Computed values

Mo2NbSe8Ti (Pmm2, orthorhombic)
functional: HSE06
remark: doubtful: it includes the strain energy of another functional's geometry
E_f: -0.86 eV atom⁻¹